| Crystal | Symmetry | System | Method | Remark | Highest zone-center phonon frequency [cm⁻¹] |
|---|---|---|---|---|---|
| ClLaTe | P4/nmm, #129 | -3.6% uniaxial strain along [110], other dimensions held | DFT-r2SCAN | without LO-TO splitting | 271 |
| BeSO4 | F-43m | - | DFT-r2SCAN | without LO-TO splitting | 1207 |